DFT results

low-density a-InGaZnO$_4$ model with ρ = 5.53 g·cm⁻³, In atom (bonded to 6 O at 2.06 to 2.40 Å), defect-free, melt-quenched sample 6 | r²SCAN (remark: such values missed their lab check, which had only other elements; a learned potential made the glass) | indium-115 quadrupolar coupling C_Q: 206 MHz | EFG tensor asymmetry: 0.82